First-principles data

Interstitial Ga diffusion in TiSi2 in Fddd (cell setting with a < b < c) was studied in RPBE on r2SCAN geometries (remark: not checked against measurements), where its energy barrier for migration parallel to [100] equals 0.43 eV, its barrier to long-range 3D migration equals 0.55 eV, its transition-state solution energy of Ga, highest saddle, vs. elemental bulk Ga equals 3.19 eV, its energy of the true interstitial relative to the lowest-energy configuration, in which it occupies a host site equals 0.25 eV and its migration barrier for purely interstitial diffusion, without occupying a host lattice site equals 0.30 eV.
Within optB88-vdW//rev-vdW-DF2, the SiH3N(CH3)2/Mo(111) adsorption system (remark: the same calculation in rev-vdW-DF2 missed its lab check; some starts fell apart, so it may be short-lived) is found to have an adsorption energy (negative values indicate binding) of -2.23 eV and a formation energy relative to CH4(g), NH3(g), SiH4(g) and H2(g) of -0.66 eV.
Within HSE06 hybrid DFT, Cu on Si's site in 4H-SiC in P63mc (in its lowest form at each charge) (remark: a doubtful electronic state; it may have changed its form; not checked against measurements) is found to have an ε(-1/-2) − E_VBM at +2% biaxial (001) strain of 1.685 eV.
Within PBEsol ΔSCF on r2SCAN+rVV10 geometries, a C atom (bonded to 2 H and 2 C) of gaseous (2,4-dimethylpentadienyl)(ethylcyclopentadienyl)ruthenium (Ru(EtCp)(dmpd)) (free molecule) (remark: its lab check passed, but lacked some of these elements) is found to have a C 1s core ionization energy (vacuum-level reference, calibrated using one measured peak) of 290.55 eV and a XPS chemical shift of C 1s vs. C bonded to 4 H in CH4(g) of -0.29 eV.
Within optB88-vdW//rev-vdW-DF2, the reaction AlH(N(CH3)3)* → Al(N(CH3)3)* + H* on Rh(111) (remark: this method puts whole depositions too far uphill) is found to have a surface reaction energy ΔE, each adsorbate in its own cell of -0.05 eV.
aqueous [ScF(H2O)5]²⁺ (octahedral, singlet) was studied in ωB97M-V/SMD//B3LYP-D4 with no outer waters, where its intrinsic atomic orbital (IAO) charge of the Sc atom equals 1.53 e, its F ligand charge (IAO) equals -0.57 e, its average intrinsic atomic orbital (IAO) charge per coordinated water molecule equals 0.21 e and its maximum hydrogen IAO charge equals 0.451 e.
Within LAK, hexagonal TaSi2 (structure optimized with r2SCAN) is found to have an average carrier speed at the Fermi level of 5.59 ×10⁵ m/s.
a (110) superlattice of rock-salt SrO and BaO (2 and 1 cation planes in turn, stress-free, space group Immm) was studied in DFT (PBEsol) (remark: not checked against measurements), where its lowest Γ-point optical phonon frequency (24-atom cell, no LO-TO splitting) equals 50 1/cm and its maximum optical phonon frequency at Γ (24-atom cell, LO–TO splitting neglected) equals 436 1/cm.
a vacuum-separated Hf0.5Zr0.5O2 (100) slab containing 12 cation planes and constructed from the tetragonal structure (space group P42/nmc) (pristine surface, alternating planes of hafnium and zirconium, indexed using lattice parameters 3.6, 3.6 and 5.2 Å) was studied in r2SCAN on r2SCAN+rVV10 geometries (remark: not checked against measurements), where its bulk energy difference ΔE, parent phase minus monoclinic (P21/c) phase equals 113.7 meV per cation.
The etch step (*O)3SiF + HF(g) → (*O)2SiF2 + *OH (HF breaking the Si-O back bond) on SiO2(101) (α-cristobalite, 4.9 F/nm²) (1.63 nm² surface cell) was studied in RPBE//r2SCAN+rVV10 (remark: r2SCAN+rVV10 missed its lab check on barriers), where its activation barrier relative to the adsorbed reactants equals 1.19 eV, its ETS (relative to separated reactants) equals 1.28 eV, its reverse activation barrier equals 0.62 eV and its overall energy barrier (largest rise from any state to a later one) equals 1.28 eV.
Within rev-vdW-DF2, the reaction AlH2(iPr-amd)* → AlH2* + iPr-amd* on Al-terminated θ-CuAl2(001) (iPr-amd: N,N'-diisopropylacetamidinate) (remark: this method missed its lab check; the barrier may be too low, as DFT didn't follow the whole path; DFT didn't follow the whole path) is found to have an ETS − EIS, with the adsorbed reactant as initial state of 0.82 eV and an Ea,app (from the gas-phase reactant) of -1.03 eV.
The reaction PH3(g) → PH2* + H* (dissociative adsorption; PH2 goes to the Ge atom and H to the P atom) at the two atoms of one dimer (bare Ge and bare P) on bare germanium (001) wafer surface, 2×1 reconstructed (2.56 nm² surface cell) was studied in transition-state theory on r2SCAN+rVV10 (remark: this method missed its lab check on barriers), where its log10 of the reaction rate per free site in s⁻¹ from the gas at 1 Torr and 300 °C equals 2.6, its log10 of the reaction rate per free site in s⁻¹ from the gas at 1 Torr and 400 °C equals 2.6 and its log10 of the reaction rate per free site in s⁻¹ from the gas at 1 Torr and 500 °C equals 2.6.
Within r2SCAN+rVV10//rev-vdW-DF2, the reaction Co(acac)3(g) + 2 SiH3CH3(g) → CoSi2(s) + 2 CH3CCH(g) + 3 CH2CO(g) + C2H4(g) + 3 CO(g) + 15/2 H2(g) (acac: acetylacetonate) (remark: this method missed its lab check, putting depositions too far uphill) is found to have a ΔE_rxn (electronic) of 15.49 eV, a free energy of reaction, ΔGr, at 200 °C and a partial pressure of 1 bar for each gas of 4.31 eV, a free energy of reaction, ΔGr, at 300 °C and a partial pressure of 1 bar for each gas of 2.35 eV and a free energy of reaction, ΔGr, at 400 °C and a partial pressure of 1 bar for each gas of 0.38 eV.
the gas-phase protolysis AlH(CH3)2 + HCOOH → Al(HCOO)(CH3)2 + H2 was studied in ωB97X-D3(BJ), where its Al-O distance (new bond, first product) equals 1.94 Å, its Mayer bond order of the new Al-O bond in the first product equals 1.17, its Hirshfeld charge of Al in the first product equals 0.56 e, its length of the new H-H bond in the second product equals 0.76 Å and its second-product Mayer bond order for the new H-H bond equals 1.00.
Within HSE06 hybrid DFT, P on O's site in monoclinic HfO2 in P21/c (in its lowest form at each charge) (remark: not checked against measurements) is found to have a ΔV_rel (q = -1, EF = EV) of 5.1 Å³, a charge-state -1 relaxation volume, Fermi level pinned to the conduction band edge of 5.0 Å³, a sensitivity of the defect formation energy to biaxial tensile strain in the (001) plane, charge state -1, electron chemical potential at the VBM of -367 meV/% and a formation energy strain slope, uniaxial tension ∥ [100], q = -1, EF − E_VBM = 0 of -48 meV/%.
An O atom (bonded to 1 In, 2 Ga and 1 Zn; 2.91 Å from the defect) at an O vacancy holding one H (charge +1; as H on metal; the missing O was bonded to 3 Ga; nearest metals Ga at 1.7 Å, Ga at 2.7 Å, Zn at 3.2 Å, Ga at 3.3 Å and Zn at 3.5 Å) in amorphous In-Ga-Zn oxide (In:Ga:Zn = 1:2:1) was studied in r2SCAN meta-GGA (remark: not checked against measurements; a learned potential made the glass; without the cell's charged background, about 0.2 eV higher per unit of positive charge; with the core hole its sign may differ), where its initial-state ΔBE(O 1s) vs. the O mean in the defect-free film equals 0.60 eV and its initial-state O 1s core-level binding energy shift relative to the same atom in the defect-free structure equals -0.11 eV.